DFT results

compound, system, method, remark, NQCC C_Q for ¹⁷O [MHz], quadrupolar asymmetry parameter ηQ
low-density amorphous structure of InGaZnO4 at 5.24 grams per cubic centimetre, "O atom (bonded to 2 In and 1 Ga; 2.52 Å from the defect) at an O vacancy (charge 0; the missing O was bonded to 1 In and 2 Zn; nearest metals In at 1.7 Å, Zn at 1.7 Å, Zn at 2.9 Å, Ga at 3.1 Å and Ga at 3.3 Å)", DFT (r2SCAN), such values missed their lab check; a learned potential made the glass, 4.58, 0.67